Simulation summary

Compound  Case  Method  Remark  Result
an As vacancy near the interface of Al2O3 on Ga-terminated GaAs(001)  1.7 Å into the GaAs from interface 1, the upper cation-terminated (001) face of GaAs against Al2O3, at a site bonded to 4 Ga, Fermi level at the VBM of GaAs, against grey As  r²SCAN  one site in one model; includes a wider rearrangement of the stack; not converged with the cell's size; not checked against measurements  formation energy (charge -1) 3.75 eV
an O vacancy near the interface of amorphous Al2O3 on ZnO(11-20)  0.6 Å into the ZnO from interface 2, at a site bonded to 1 Al + 3 Zn, Fermi level at the VBM of ZnO, against O2 molecules  HSE  one site in one model; not checked against measurements  formation energy (charge +2) -0.75 eV; formation energy (charge +1) 1.98 eV; formation energy (charge 0) 4.27 eV
CH3C(CH3)NCCH3/Ni2Al3(10-11) (Al-terminated)  -  r2SCAN+rVV10//rev-vdW-DF2  the same calculation in rev-vdW-DF2 missed its lab check  formation energy (against CH4(g), NH3(g) and H2(g)) 4.20 eV
H_i close to the Ge(001)–SiO2 boundary  E_F at the VBM of Ge, vs. H2 molecules, 4.2 Å into the Ge from interface 2, bonded to 2 Ge (charge +1) and 1 Ge (charge -1)  HSE  one site in one model; its depth differs with its charge; not checked against measurements  formation energy (charge +1) 1.04 eV; formation energy (charge -1) 1.85 eV
atomic Si adsorbed on Si-terminated Mo3Si(110) precovered with 14.8 Si per nm²  slab cell with a surface area of 1.35 nm²  rev-vdW-DF2  this method missed its lab check on clean surfaces; the layer has a lower arrangement that the search missed  formation energy (against SiH4(g) and H2(g)) 0.20 eV; change in adsorption energy from the clean surface (positive if weaker) 0.77 eV
CH3C(CH)OH adsorbed on Al/Cu-terminated η2-CuAl(001) (axes b < c < a)  -  r2SCAN+rVV10//rev-vdW-DF2  the same calculation in rev-vdW-DF2 missed its lab check; some starts fell apart, so it may be short-lived  formation energy (against CH4(g), H2O(g) and H2(g)) 2.74 eV
Ir(CF3C(O)CC(CF3)O)/Ir(100)  -  optB88-vdW//rev-vdW-DF2  the same calculation in rev-vdW-DF2 missed its lab check  formation energy (against Ir(s), H2O(g), CH4(g), HF(g) and H2(g)) 8.80 eV
C vacancy near the interface of SiO2 on the (11-20) face of 4H-SiC  2.3 Å into the 4H-SiC from interface 1, at a site bonded to 4 Si, Fermi level at the VBM of 4H-SiC, against graphite  HISS  one site in one model; the carrier is trapped on other atoms nearby; involves a charge that breaks a bond of the interface's own; not checked against measurements  formation energy (charge +1) 1.66 eV; formation energy (charge 0) 3.36 eV
NiCl adsorbed on Ni/Si-terminated NiSi(111) precovered with 3.5 N(CH3)2 per nm²  1.16 nm² cell  r2SCAN+rVV10//rev-vdW-DF2  the same calculation in rev-vdW-DF2 missed its lab check on clean surfaces  formation energy (against Ni(s), HCl(g) and H2(g)) -1.60 eV; change in adsorption energy from the clean surface (positive if weaker) 0.45 eV
HCOO adsorbed at Ru(10-15) with 1.2 nm⁻² of pre-adsorbed chd  1.69 nm² cell, chd: 1,3-cyclohexadiene  optB88-vdW//rev-vdW-DF2  the same calculation in rev-vdW-DF2 missed its lab check on clean surfaces  formation energy (against H2O(g), CH4(g) and H2(g)) 0.05 eV
extra O atom at an interstitial site near the amorphous HfO2/amorphous InGaZn4O7 interface  5.1 Å into the amorphous InGaZn4O7 from interface 2, bonded to 2 Ga + 2 Zn at charge 0, bonded to 2 Ga + 2 Zn at charge -2, Fermi level at the VBM of amorphous InGaZn4O7, against O2 molecules  HSE  one site in one model; the defect moves or rebonds away from this site; not checked against measurements  formation energy (charge 0) 0.85 eV; formation energy (charge -1) 2.89 eV; formation energy (charge -2) 4.31 eV
SiH3 on N(CH3)2-covered, Si-terminated NbSi2(10-12) (N(CH3)2 coverage 3.9 nm⁻²)  slab cell with a surface area of 1.53 nm²  r2SCAN+rVV10//rev-vdW-DF2  the same calculation in rev-vdW-DF2 missed its lab check on clean surfaces  formation energy (against SiH4(g) and H2(g)) -0.49 eV; change in adsorption energy from the clean surface (positive if weaker) 0.49 eV
amorphous indium gallium zinc oxide (In:Ga:Zn = 1:4:1 in atomic ratio) with interstitial oxygen  site that relaxes to a peroxide ion in charge state 0, with one O bonded to Ga at 1.94 Å and In at 2.22 Å and the second O to two Ga at 1.93 and 2.27 Å, E_F = E_CBM, μ referenced to ½O2  HSE06 (relaxed in HSE06)  a learned potential made the glass; not checked against measurements, and a related check on crystals missed; one site in one model; a lower form of another sort isn't counted  formation energy (charge -1) -0.16 eV
N vacancy near the SiO2/Al0.25Ga0.75N interface, polar faces of Al0.25Ga0.75N  0.7 Å into the Al0.25Ga0.75N from interface 2, the N face, (000-1), of Al0.25Ga0.75N against SiO2, at a site bonded to 1 Al + 2 Ga + 1 Si, Fermi level at the VBM of Al0.25Ga0.75N, against N2 molecules  HISS  one site in one model; the defect moves or rebonds away from this site; includes a wider rearrangement of the stack; not checked against measurements  formation energy (charge +3) -3.67 eV
O-site Cl dopant in amorphous InGaZnO (In/Ga/Zn = 1/1/4)  on a threefold O site with Zn (1.91, 1.92 Å) and In (2.08 Å) neighbors in the defect-free host, Fermi energy at the conduction band edge, with respect to ½Cl2 and ½O2  HSE  a learned potential made the glass; not checked against measurements; one site in one model; includes a lasting rearrangement of the glass  formation energy (charge +1) 0.50 eV
extra oxygen atom in an interstitial position near the boundary between SiO2 (amorphous) and MoS2 (monolayer)  0.2 Å into the monolayer MoS2 from interface 1, bonded to 1 S at charge 0, bonded to 1 S at charge -2, Fermi level at the VBM of monolayer MoS2, against O2 molecules  r2SCAN+rVV10  one site in one model; not checked against measurements  formation energy (charge 0) -0.78 eV
single hydrogen atom at an oxygen vacancy site in amorphous In-Ga-Sn oxide, cation ratio In:Ga:Sn = 1:1:1  site-averaged, Fermi level at the conduction band minimum (n-type limit), ½O2 and ½H2 references  r²SCAN  a learned potential made the glass; not checked against measurements; some of its traps are shallow in r2SCAN, and may ionise in a larger cell; at some sites another trap is over 1 eV lower  formation energy (charge -1) 5.05 eV
F_i in amorphous Ga2O3  site where it relaxes to a fluoride ion in charge state -1, F coordinated to two Ga atoms at 1.89 and 1.97 Å, E_F at the CBM, relative to ½F2  HISS  a learned potential made the glass; not checked against measurements; one site in one model  formation energy (charge -1) -4.72 eV
Si vacancy near the Al2O3/Si(001) interface  3.0 Å into the Si from interface 2, the lower (001) face of Si against Al2O3, at a site bonded to 4 Si, Fermi level at the VBM of Si, against Si  HISS  one site in one model; includes a wider rearrangement of the stack; not checked against measurements  formation energy (charge -2) 6.80 eV
CH3CHCHNCH3 adsorbed on Al/Cu-terminated θ-CuAl2 (101) slab  -  rev-vdW-DF2  this method missed its lab check  formation energy (against CH4(g), NH3(g) and H2(g)) 3.13 eV
Ta(CH3OH)(CH3O)4N/ε-TaN(10-11) (N-terminated surface)  -  r2SCAN+rVV10//rev-vdW-DF2  the same calculation in rev-vdW-DF2 missed its lab check; some starts fell apart, so it may be short-lived  formation energy (against Ta(s), CH4(g), H2O(g), NH3(g) and H2(g)) -2.88 eV
oxygen vacancy near the Al2O3/In0.5Ga0.5As(110) interface  0.8 Å into the amorphous Al2O3 from interface 2, the lower (110) face of In0.5Ga0.5As against Al2O3, at a site bonded to 2 Al + 1 Ga, Fermi level at the VBM of In0.5Ga0.5As, against O2 molecules  HISS  one site in one model; includes a wider rearrangement of the stack; not checked against measurements  formation energy (charge 0) 6.10 eV; formation energy (charge -1) 7.01 eV
adsorbed CH2CHCH2 on CoAl(110) (mixed Al/Co termination, AlCl precoverage 6.6 nm⁻²)  slab cell with a surface area of 0.91 nm²  optB88-vdW//rev-vdW-DF2  the same calculation in rev-vdW-DF2 missed its lab check on clean surfaces; an adsorbed state may be short-lived  formation energy (against CH4(g) and H2(g)) 3.31 eV; change in adsorption energy from the clean surface (positive if weaker) 1.28 eV
interstitial F in amorphous In-Ga-Zn oxide (In:Ga:Zn = 4:1:1)  at a site where it rests at charge -1 as a fluoride ion, with F bonded to In at 2.08 Å, In at 2.16 Å, In at 2.27 Å, Fermi level at the conduction band minimum, against ½F2  HISS  a learned potential made the glass; not checked against measurements; one site in one model  formation energy (charge -1) -3.84 eV
SiClF2 on the mixed silicon/titanium-terminated Ti5Si3 (0001) surface  -  optB88-vdW//rev-vdW-DF2  the same calculation in rev-vdW-DF2 missed its lab check; the program warned about an electronic state  formation energy (against HF(g), SiH4(g), HCl(g) and H2(g)) -5.42 eV
one added water molecule (whole or as two hydroxyls) in amorphous In-Ga oxide (In:Ga = 2:1)  at a site beside a void where it rests at charge 0 as two hydroxyls, with O bonded to Ga at 2.05 Å, In at 2.15 Å, In at 2.35 Å, and O bonded to Ga at 2.10 Å, In at 2.13 Å, In at 2.23 Å, Fermi level at the conduction band minimum, against water vapour  HISS  a learned potential made the glass; not checked against measurements, and a related check on crystals missed; without dispersion; one site in one model  formation energy (charge 0) -0.36 eV
interstitial Fe defect in the near-interface region of model 2 of the SiO2/Si(001) stack  1.5 Å into the Si from interface 1, bonded to 4 O at charge +2, bonded to 6 Si at charge -2, Fermi level at the VBM of Si, against bcc Fe  r²SCAN  one site in one model; includes a wider rearrangement of the stack; the defect moves or rebonds away from this site; a charge may be bound only by the small cell; not checked against measurements  formation energy (charge +1) 1.87 eV
cyclo[CH2CH2CHCHCH] adsorbate on Al-terminated D023-ZrAl3(110)  -  optB88-vdW//rev-vdW-DF2  the same calculation in rev-vdW-DF2 missed its lab check  formation energy (against CH4(g) and H2(g)) 4.20 eV
O_i in amorphous InGaZnO4 with a low mass density of 5.53 g/cm³  at a site where it rests at charge 0 as a peroxide ion, with O bonded to Ga at 1.86 Å, and O bonded to Zn at 2.12 Å, Zn at 2.14 Å, In at 2.22 Å, Fermi level at the conduction band minimum, against ½O2  r²SCAN  a learned potential made the glass; not checked against measurements, and a related check on crystals missed; one site in one model; a lower form exists  formation energy (charge -2) -0.92 eV
cyclo[C(CHCH2)CHCHCHCH] adsorbed on Ru/Si-terminated CsCl-type RuSi(110) precovered with 14.4 Si per nm²  slab cell with a surface area of 0.97 nm²  optB88-vdW//rev-vdW-DF2  the same calculation in rev-vdW-DF2 missed its lab check on clean surfaces; the surface itself rearranges; the layer rearranges into a higher form than its reference, and a lower one may exist  formation energy (against CH4(g) and H2(g)) 7.04 eV; change in adsorption energy from the clean surface (positive if weaker) 0.05 eV
Ga vacancy near the Si3N4 interface on both polar faces of Al0.25Ga0.75N  5.8 Å into the Al0.25Ga0.75N from interface 1, the metal face, (0001), of Al0.25Ga0.75N against Si3N4, at a site bonded to 4 N, Fermi level at the VBM of Al0.25Ga0.75N, against α-Ga  HISS  one site in one model; a hybrid's energy for a metal is a doubtful reference; not checked against measurements  formation energy (charge 0) 8.11 eV; formation energy (charge -1) 10.00 eV; formation energy (charge -2) 12.47 eV; formation energy (charge -3) 15.43 eV
self-trapped holes (a peroxide at charge +2) in amorphous In-Zn oxide (In:Zn = 5:1)  on atoms within a few Å of an O site at the top of the valence band, originally bonded to Zn at 1.94 Å, In at 2.08 Å, In at 2.11 Å, Zn at 2.18 Å, Fermi level at the conduction band minimum, against the perfect film  DD-PBE0  a learned potential made the glass; not checked against measurements, and a related check on crystals missed; one site in one model  formation energy (charge +2) 1.29 eV